Calculated properties

hexagonal BN, Al-for-B substitution next to an Al-for-B substitution, at the measured lattice, charge +1, spin 1/2, about C2 symmetry, nucleus: B with 3 N at 1.42 to 1.47 Å, 2.88 Å from the atom with the most spin, mean of 2 alike by r2SCAN on HSE06 geometries (remark: in a test radical the isotropic part was over 25% off the all-electron value) -> isotropic ¹¹B hyperfine coupling a -5.40 MHz, axial ¹¹B hyperfine coupling b (A∥ = a + 2b) 0.63 MHz